Within r²SCAN+SOC, the (100) surface of SrRhGa in P4/nmm (17.4 Å film) is found to have a work function of 2.92 eV.
a (1 0 0)-oriented tetragonal NiRhP surface in P4/nmm, tetragonal (5.2 Å thick) was studied in DFT (r2SCAN), where its work function equals 4.98 eV.
a (0 0 1)-oriented monoclinic NbTa10 surface in C2/m, monoclinic (7.1 Å thick) was studied in DFT (r2SCAN), where its work function equals 3.80 eV.
The (010) surface of Pt6Ni5Si in Cmmm (11.5 Å film) was studied in DFT (LDA), where its work function equals 5.41 eV.
A (10-10)-oriented film of GaZn2Y (around 7 Å in thickness, indices relative to the ordered structure's axes) was studied in PBEsol+U+SOC, where its work function equals 3.14 eV.
Within DFT (r2SCAN), a (100)-oriented film of ZnRuBaP (roughly 8 angstroms thick, using the ordered phase's crystallographic axes, outermost ruthenium atoms replaced by nickel) is found to have a work function of 2.38 eV.
Within EV93, a (110)-oriented film of Au8Sb (t ≈ 13 Å, outermost Au atoms replaced with Ag) is found to have a work function of 3.65 eV.
a (11-20)-oriented hexagonal Y4SnC2Bi surface in P-6m2, hexagonal (5.4 Å thick) was studied in DFT (PBEsol), where its work function equals 2.84 eV.
a (0 0 1)-oriented orthorhombic Mo2W3Nb surface in Imma, orthorhombic (9.0 Å thick) was studied in hybrid DFT (HSE06), where its work function equals 4.67 eV.
The (100) surface of PdAg5 in Cmmm (6.1 Å film) was studied in DFT (r2SCAN), where its work function equals 4.34 eV.
Within DFT (PBEsol), a (110)-oriented film of Au2ScMg (t ≈ 9 Å, outermost Au atoms replaced with Ag) is found to have a work function of 3.82 eV.
a (0 1 0)-oriented orthorhombic PtNbGe surface in Pnma, orthorhombic (3.9 Å thick) was studied in DFT (PBEsol), where its work function equals 4.50 eV.
The (101) surface of Sc5CoAg4 in P4/mmm (9.6 Å film) was studied in DFT (PBEsol), where its work function equals 3.59 eV.
Within HLE17, a (1 0 0)-oriented orthorhombic Rh3W surface in Pmmn, orthorhombic (6.5 Å thick) is found to have a work function of 5.46 eV.
Within DFT (PBEsol), a (1 1 0)-oriented tetragonal RhMnTiHf surface in P4mm, tetragonal (4.4 Å thick) is found to have a work function of 4.05 eV.
Within hybrid DFT (HSE06), a (1 0 0)-oriented tetragonal AgPd2Sr2 surface in P4/mbm, tetragonal (7.4 Å thick) is found to have a work function of 2.46 eV.
The (001) surface of HfZrCu3 in Cmcm (8.4 Å film) was studied in vdW-DF3-opt2, where its work function equals 4.30 eV.
a (11-20)-oriented rhombohedral ordered In0.75Al0.25P surface in R-3m, rhombohedral (5.7 Å thick) was studied in hybrid DFT (HSE06), where its work function equals 4.85 eV.
a (1 0 1)-oriented tetragonal Pt2Ti2Mg surface in P4/mbm, tetragonal (9.6 Å thick) was studied in DFT (PBEsol), where its work function equals 3.83 eV.
Within DFT (PBEsol), a (1 1 0)-oriented cubic ZnAuPd2 surface in Fm-3m, cubic (4.4 Å thick) is found to have a work function of 5.13 eV.
Within DFT (r2SCAN), a (0 1 0)-oriented orthorhombic Mo3Ti surface in Immm, orthorhombic (8.8 Å thick) is found to have a work function of 4.52 eV.
Within DFT (r2SCAN), a (0 0 1)-oriented monoclinic RuAsTe surface in P2_1/c, monoclinic (11.7 Å thick) (remark: doubtful) is found to have a work function of 4.68 eV.
Within DFT (PBEsol), the (100) surface of Ta2RuSi2 in C2/m (8.6 Å film) is found to have a work function of 4.27 eV.
a (1 0 1)-oriented tetragonal Ni2ScGe3 surface in I4/mmm, tetragonal (7.7 Å thick) was studied in hybrid DFT (HSE06), where its work function equals 4.71 eV.
A (110) film of Fe5WSi4 (about 8 Å thick (on the ordered crystal's own axes), with Co for the outermost Fe) was studied in DFT (r2SCAN), where its work function equals 4.87 eV.
Within DFT (PBEsol), a (1 1 0)-oriented orthorhombic PtMoHf2Si2 surface in Pmn2_1, orthorhombic (9.7 Å thick) is found to have a work function of 4.28 eV.
a (1 1 0)-oriented orthorhombic GaInAuCa surface in Cmc2_1, orthorhombic (8.3 Å thick) was studied in MS1, where its work function equals 2.97 eV.
Within vdW-DF-cx, the (100) surface of NbW2Mo4 in Fmmm (7.9 Å film) is found to have a work function of 3.71 eV.
a (0 0 1)-oriented tetragonal Bi4Hf5 surface in I4/m, tetragonal (5.7 Å thick) was studied in DFT (r2SCAN), where its work function equals 4.31 eV.
a (0 0 1)-oriented tetragonal Ru2Ta surface in I4_1/amd, tetragonal (18.0 Å thick) was studied in r²SCAN+SOC, where its work function equals 4.91 eV.
The (110) surface of Pt4Pd5Zn in Pmmm (6.7 Å film) was studied in hybrid DFT (HSE06), where its work function equals 5.44 eV.
A (100)-oriented film of Ni3Pt4W2 (around 8 Å in thickness, indices relative to the ordered structure's axes) was studied in hybrid DFT (HSE06), where its work function equals 4.22 eV.